First-principles data

When interstitial H in non-crystalline In-Ti oxide of metal ratio In:Ti = 5:1 is calculated with DD-PBE0 (remark: a learned potential made the glass; the activation energy is too high, to judge by measurements on In-Ga-Zn oxides), the std. dev. over samples of the long-range hopping barrier from the deepest site, charge +1 is 0.16 eV. When a Ga atom (with a share of the trapped electrons; neighbours O at 1.87, 1.87 and 1.93 Å; nearest metal In at 2.65 Å; 3.41 Å from the defect) at interstitial H (charge -1; as a hydroxyl; nearest metals Ga at 2.4 Å, In at 2.5 Å, In at 2.6 Å, Ga at 2.9 Å and In at 3.1 Å) in amorphous InGaZnO_x (In/Ga/Zn molar ratio 3/1/1) is calculated with DFT-r2SCAN (remark: such values missed their lab check; a learned potential made the glass; it may ionize in a larger cell; metals trap two of the electrons, and in HSE06 such forms are almost never as stable as charge +1; includes a lasting rearrangement of the glass; the sign means little, as η is near 1), the ⁷¹Ga quadrupole coupling C_Q (eQV_zz/h) is 13.6 MHz and the quadrupole asymmetry parameter η is 0.70. We ran HSE06 on r2SCAN geometries on an H on metal at interstitial H (charge -1) in amorphous oxide of Ga and Zn in the atomic ratio 5:1 (remark: such values missed their lab check, which had only other elements; a learned potential made the glass; some sites include a lasting rearrangement of the glass; most sites probably have a lower form) and found that its ⟨abs(C_Q)⟩ of ²H over 13 sites bonded to 1 Ga and 1 Zn is 0.072 MHz. When a substitutional La impurity at the C site (La_C) in CN4Si2 in No. 41 is calculated with DFT-r2SCAN, the distance between La and its nearest neighbor N in the +3 charge state is 2.46 angstrom, the off-centre displacement of the La atom at charge +3 is 2.24 angstrom, the distance between La and its nearest neighbor N in the +2 charge state is 2.31 angstrom, the off-centre displacement of the La atom at charge +2 is 2.49 angstrom, the distance between La and its nearest neighbor N in the +1 charge state is 2.24 angstrom and the off-centre displacement of the La atom at charge +1 is 2.32 angstrom. We ran DFT-r2SCAN on a vacancy–Zr defect pair (V_Y–Zr_Y) in cubic O3Y2 in No. 206 (charge -2, on the Y site with 6 O at 2.28 Å and the Y site with 6 O at 2.25 to 2.33 Å, atom: O with 1 Zr at 2.08 Å and 2 Y at 2.18 to 2.19 Å, 2.1 Å from the defect) and found that its ground-state partial charge on oxygen from Bader analysis is -1.39 e and its defect-induced change in the Bader charge on oxygen is 0.08 e. When the electron-induced ion-pair dissociation of gaseous Co(CF3)(CO)4 into CO⁺ and Co(CF3)(CO)3⁻ is calculated with ωB97M-V//ωB97X-D3(BJ) (remark: not checked against measurements; the double hybrid and the other functionals disagree), the thermodynamic energy threshold E_thr at 0 K is 13.25 eV. We ran r2SCAN ΔSCF on r2SCAN+rVV10 geometries on an N atom (in C8H20HfN2; bonded to 2 C and Hf) of the adsorbed product of the step O-H* + O-Hf(NEt2)3* → (O)2Hf(NEt2)2* + HNEt2 (earlier: Hf(NEt2)4 binds at O-H and loses NEt2 as HNEt2) on surface-hydroxylated m-HfO2(-111) (2.3 OH_t and 2.3 OH_br per nm²) (areal coverage of 0.76 per square nanometer) (remark: not checked against measurements; the product may have lower forms) and found that its ΔE_B(N 1s) vs. N bonded to 2 C and Hf in gas-phase Hf[N(C2H5)2]4 is -0.17 eV and its initial-state part of the N 1s shift (relative to N bonded to 2 C and Hf in gaseous Hf(NEt2)4) is 0.64 eV. We ran DD-PBE0 on r2SCAN geometries on a-SiO2 with one OH per six Si and one extra La atom (q = +1, cell-to-cell mean) (remark: not checked against measurements; the glass is a bond-switching model; a saddle is unconfirmed; a lower path may be missing) and found that its activation barrier for moving 10 Å from the ground-state site is 4.80 eV. When the reactant complex of the gas-phase reaction Al(CH3CH(CH3)O)(CH3)2 + Si(OH)3(Si(OH)3) → Al(CH3CH(CH3)O)(Si(OH)3)(CH3) + Si(OH)3(CH3) (singlet; second reactant: a molecular model of an oxygen vacancy, which is an Si-Si bond; surface modeled: silica) is calculated with PW6B95-D3(BJ)//ωB97X-D3(BJ) (remark: not checked against measurements), the H − H(separated reactants) at 298 K is -117.1 kJ/mol. We ran r2SCAN+rVV10 on a free-standing (001) film of 3 cation layers cut from polar orthorhombic (Pca21) ZrO2 (polar axis c, bare) (remark: not checked against measurements; it may have no barrier to the lower form; only metastable) and found that its average cation Bader charge in cation layer 1 (counted from the positive polar surface) is 2.59 e, its average cation Bader charge in cation layer 2 (counted from the positive polar surface) is 2.67 e and its average cation Bader charge in cation layer 3 (counted from the positive polar surface) is 2.60 e. We ran r2SCAN-D4/SMD//B3LYP-D4 with no outer waters on the aqueous conversion of [ScCl2(OH)(H2O)3] (distorted octahedral, singlet) to [ScCl2(OH)(H2O)4] (pentagonal bipyramidal, singlet) (water in the balanced reaction taken as liquid) (remark: not checked against measurements) and found that its standard Gibbs energy change at 25 °C is 27.0 kJ/mol. When an O atom (in O3Ru; bonded to Ru, and to Si of the surface) of reacted RuO4 (split into ORu (on Ge and Si), 2 × O (on Ge and Si) and O (on Si)) on clean, dimerized Si0.5Ge0.5(100) with p(2x2) dimer buckling (areal coverage of 0.82 per square nanometer) is calculated with PBEsol ΔSCF on r2SCAN+rVV10 geometries (remark: its lab check passed, but had no case like this; one random arrangement of the alloy; other products may be lower), the O 1s binding energy (referenced to the vacuum level of the adsorbate-free surface, calibrated to one measured line) is 534.35 eV. When one impact of a neutral 50 eV Ar atom on Si(100)-(2×1), with one H on each dimer atom (incident at 55° from the normal, on a line that passes 1.74 Å from H 1.4 Å above the top and 0.54 Å from H 1.4 Å above the top, slab at 0 K) is calculated with r2SCAN molecular dynamics (remark: not checked against measurements; one trajectory, not a mean), the outgoing kinetic energy of the scattered argon projectile is 18.30 eV, the final-to-initial energy ratio of scattered Ar is 36.6 %, the angle of reflection θ_r of Ar relative to the normal is 56 deg and the scattering angle θ of reflected argon (from the direction of incidence) is 71 deg. When the aqueous cleavage of the Y-O bond of YF2(H2O)-OY(OH)2(H2O) (a cluster model of Y2O3) by HCl (3 further explicit waters, etchant at 1 mol/L, its parts already together, an alternative to the lowest path found, a path on which the metal first binds the new group) is calculated with ωB97M-V/C-PCM//B3LYP-D4 (remark: this method missed its lab check; the metal has fewer neighbors than in many solids, so may react far more easily than its film; the metal may hold too few waters; ωB97M-V's barriers on metals are below measured ones; forms with a further bridge, which can be much lower, were left out), the ΔG‡(25 °C, largest rise from reactants or any earlier minimum) is 92.8 kJ/mol. When a vacancy–N defect pair (V_Al–N_i) in Al2Pt in No. 225 is calculated with PBEsol + defect scattering theory (remark: not checked against measurements; only metastable, as the same atoms are lower as a pair), the specific residual resistivity (dilute limit) is 16.9 μΩ cm per at.%. When the ligand transfer F* + SiCl2(CH3)2 → Cl* + SiFCl(CH3)2, which hands Cl to a top Ga atom (originally bonded to 5 F) on glassy GaF3 (1.39 nm² supercell) is calculated with RPBE//r2SCAN+rVV10 (remark: r2SCAN+rVV10 missed its lab check on barriers; one site of one small amorphous model), the E(TS) − E(adsorbed state) is 0.36 eV, the transition-state energy relative to the separated reactants is 0.60 eV and the transition-state energy relative to the adsorbed products is 0.70 eV. When the gas-phase protolysis Rh(EtCp)(cod) + HI → Rh(cod)I + EtCpH (EtCpH: 1-ethylcyclopentadiene, cod: 1,5-cyclooctadiene) is calculated with r2SCAN-D4//ωB97X-D3(BJ) (remark: the same calculation in ωB97M-V missed its lab check on activation energies; the saddle lies below the separated products), the activation enthalpy at 298 K relative to the separated reactants on the singlet surface is 15.5 kJ/mol. When an O atom (bonded to 2 In and 1 Ga; 2.52 Å from the defect) at an O vacancy holding one H (charge -1; as H on metal; the missing O was bonded to 3 In and 1 Ga; nearest metals Ga at 1.9 Å, In at 2.4 Å, In at 2.6 Å, In at 2.7 Å and In at 3.1 Å) in amorphous oxide of In and Ga in the atomic ratio 1:1 is calculated with LAK on r2SCAN geometries (remark: such values missed their lab check; a learned potential made the glass; it may ionize in a larger cell; metals trap two of the electrons, and in HSE06 such forms are almost never as stable as charge +1; includes a lasting rearrangement of the glass), the oxygen-17 quadrupolar coupling C_Q is 3.95 MHz. When a substitutional Sn impurity at the N site (Sn_N) in NTa in No. 189 is calculated with optB86b-vdW on r2SCAN geometries (remark: not checked against measurements; may not be converged with the cell's size), the defect formation energy of dissolved Sn, chemical potentials set by bulk Sn and N2 is 11.31 eV. When a B–As defect pair (B_Ga–As_Ga) in cubic AsGa (charge state +1, Cs symmetry) is calculated with HSE06 at r2SCAN's lattice, the average distance between the defect B and its 4 neighbouring As atoms in a supercell of 64 lattice sites sampled at a single k-point is 2.151 angstrom. When an O atom (bonded to 1 Ga and 2 Zn; 3.46 Å from the defect) at interstitial H (charge -1; as H on metal; nearest metals Ga at 1.5 Å, Zn at 2.8 Å, Zn at 2.9 Å, Ga at 3.1 Å and Ga at 3.2 Å) in amorphous oxide of Ga and Zn in the atomic ratio 1:1 is calculated with DFT-r2SCAN (remark: such values missed their lab check; a learned potential made the glass; usually not the lowest form at this charge), the oxygen-17 quadrupolar coupling C_Q is 5.47 MHz and the quadrupole asymmetry parameter η is 0.34. When XeF2 on GaN(0001) terminated by a 3:1 mix of NH2 and NH3 on the top Ga atoms (non-dissociative adsorption, θ = 0.95 nm⁻²) is calculated with r2SCAN+rVV10 (remark: not checked against measurements; the slab has an unscreened polarization field; at best metastable, as a reacted form is lower in r2SCAN+rVV10), the adsorption energy (negative if bound) is -0.34 eV. When a Ga atom (bonded to 5 O; to 4 O without the defect; 2.53 Å from the defect) at interstitial H (charge -1; as a hydroxyl; nearest metals Ga at 2.4 Å, Ga at 2.5 Å, Ga at 2.6 Å, Ga at 2.6 Å and In at 2.8 Å) in amorphous oxide of In and Ga in the atomic ratio 1:2 is calculated with DFT-r2SCAN (remark: not checked against measurements; a learned potential made the glass; metals trap two of the electrons, and in HSE06 such forms are almost never as stable as charge +1; includes a lasting rearrangement of the glass; without the cell's charged background, about 0.2 eV higher per unit of positive charge; with the core hole its sign may differ), the initial-state chemical shift of the Ga 1s binding energy from its mean in the defect-free film is -0.44 eV and the Ga 1s binding energy shift without final-state effects, relative to the same atom in the absence of the defect is -0.17 eV. We ran rev-vdW-DF2 on a bilayer of GaSe-type Ga2SeTe (Se-Ga-Ga-Te from the bottom) on GaSe-type Ga2SeTe (Te-Ga-Ga-Se from the bottom) in AbbA AbbA stacking (sites lettered from the bottom, anions in capitals) (remark: not checked against measurements; sensitive to the choice of valence shells) and found that its total energy relative to the AbbA BccB-stacked bilayer is 81.43 meV per unit cell and its d_int (distance between the layers' facing atomic planes) is 3.890 angstrom. When a Pt interstitial defect (Pt_i) in BiSbTe3 in No. 10 (ordered alloy, chemical potentials referenced to the elemental phases) is calculated with rev-vdW-DF2 with HSE06 band edges (remark: an unsure finite-size correction; a lower state may be missing; not checked against measurements), the defect formation energy with E_F halfway between the VBM and CBM is 0.65 eV and the defect charge state q (E_F at midgap) is 0.00 e. When the etch step (*N)2SiF2 + HF(g) + H2O(g) → (*N)SiF3 + *NH + H2O(g) (HF breaking the Si-N back bond, with H2O as the proton's relay; once the site has reacted with 1 HF; the site also has a dative bond to *NH2) on β-phase Si3N4(0001) with mixed surface termination, 6.0 NH2 plus 6.0 NH per nm² (1.50 nm² supercell) is calculated with rev-vdW-DF2//r2SCAN+rVV10 (remark: not checked against measurements; other bonds change too), the ΔE_rxn (separated reactants → separated products, most favourable site found) is -1.47 eV. When a B–Al defect pair (B_C–Al_C) in diamond (C) (charge -1, spin 1/2, about C3v symmetry, nucleus: C with 4 C at 1.52 to 1.55 Å, 2.28 Å from the atom with the most spin, mean of 3 alike) is calculated with DFT-HSE06, the carbon-13 contact hyperfine coupling is 39.2 MHz, the dipolar ¹³C hyperfine coupling constant T (A∥ = a_iso + 2T) is 4.69 MHz, the net unpaired spin inside the atomic Voronoi polyhedron is 0.040 electrons, the s contribution to the site's PAW-sphere spin magnetisation is 0.006 electrons and the PAW-sphere p spin population of the atom is 0.021 electrons. We ran PBEsol on HSE06 geometries on a Zn–Mg defect pair (Zn_Ga–Mg_Ga) in β-Ga2O3 in No. 12 (charge -1, spin 1/2, on the Ga site with 4 O at a mean 1.84 Å and the Ga site with 6 O at a mean 2.00 Å, about C1 symmetry, nucleus: Zn with 4 O at 1.89 to 1.99 Å, part of the defect, 1.99 Å from the atom with the most spin) and found that its eQV_zz/h (⁶⁷Zn) is 20.6 MHz and its net unpaired spin inside the atomic Voronoi polyhedron is 0.020 electrons. We ran ωB97M-V/SMD//B3LYP-D4 on aqueous Ge–H oxidation of Ge, modeled by the cluster Ge(GeH3)3-H, with ClO⁻ as the oxidizing agent (single-step oxidation in 1 M etchant, 3 extra water molecules treated explicitly) (remark: this method missed its lab check) and found that its Gibbs free energy of association of the separated reactants into the reactant complex at 25 °C is 29.2 kJ/mol, its Gibbs energy of the transition state relative to the separated reactants (Ge-O forms, H-O forms, Ge-H breaks and O-Cl breaks, 25 °C) is 108.9 kJ/mol and its free energy of the product complex with respect to the isolated reactants at 25 °C is -311.7 kJ/mol. When the wet-chemical oxidation of the Si-H bond of SiH3-H by H2O2 with added HCl in aqueous solution (extra explicit H2O: 3, etchant: 1 M and preassociated, oxidation: single-step) is calculated with LC-ωPBE-D3(BJ)/SMD//B3LYP-D4 (remark: this method missed its lab check), the Gibbs free energy of association of the separated reactants into the reactant complex at 25 °C is 27.6 kJ/mol, the ΔG‡ relative to separated reactants for Si-O bond formation, H-O bond formation, Si-H bond breaking, O-O bond breaking and H transfer, 25 °C is 166.2 kJ/mol and the free energy of the product complex with respect to the isolated reactants at 25 °C is -412.5 kJ/mol. When an O atom (bonded to 2 Ga and 1 Zn; 3.45 Å from the defect) at interstitial H (charge +1; as a hydroxyl; nearest metals Ga at 2.3 Å, Zn at 2.5 Å, Zn at 2.5 Å, Ga at 2.9 Å and Ga at 3.1 Å) in amorphous Ga-Zn oxide (Ga:Zn = 2:1) is calculated with LAK on r2SCAN geometries (remark: such values missed their lab check; a learned potential made the glass), the oxygen-17 quadrupolar coupling C_Q is 4.92 MHz. When Si occupying one C site near the interface between (0001)-oriented 4H-SiC and its Al2O3 overlayer (3.2 Å into the 4H-SiC from interface 2, the C face, (000-1), of 4H-SiC against Al2O3, at a site bonded to 4 Si, Fermi level at the VBM of 4H-SiC, against Si and graphite) is calculated with DFT-HSE06 (remark: one site in one model; not checked against measurements), the defect formation energy E_f for q = +2 is 3.26 eV, the defect formation energy E_f for q = +1 is 3.08 eV, the defect formation energy E_f for q = 0 is 3.43 eV, the defect formation energy E_f for q = -1 is 6.37 eV and the defect formation energy E_f for q = -2 is 8.21 eV.